Simulation summary

* amorphous-phase InGaZnO4, O atom (bonded to 1 In and 2 Ga; to 1 In, 2 Ga and 1 Zn without the defect; 2.83 Å from the defect) at an O vacancy (charge +2; the missing O was bonded to 1 In, 1 Ga and 2 Zn; nearest metals Zn at 2.2 Å, Zn at 2.4 Å, In at 2.4 Å, Ga at 3.0 Å and In at 3.6 Å): LAK on r²SCAN geometries (remark: such values missed their lab check; a learned potential made the glass; includes a lasting rearrangement of the glass) quadrupole coupling C_Q of ¹⁷O 4.73 MHz
* amorphous In-Ga-O with In:Ga = 1:1, O atom (bonded to 2 In and 1 Ga; 2.90 Å from the defect) at an O vacancy (charge 0; the missing O was bonded to 3 Ga; nearest metals Ga at 1.5 Å, Ga at 1.7 Å, Ga at 2.5 Å, In at 3.0 Å and Ga at 3.3 Å): HSE06 on r²SCAN geometries (remark: such values missed their lab check; a learned potential made the glass) quadrupole coupling C_Q of ¹⁷O 5.76 MHz